When Ga-site Hf in wurtzite GaN in P6_3mc, no. 186 (charge +1) is calculated with DFT (r2SCAN), the Hf displacement from the ideal lattice site is 0.04 Å.

When Al-site Hf in sapphire (Al2O3) (charge +1) is calculated with DFT (r2SCAN), the Hf displacement from the ideal lattice site is 0.11 Å.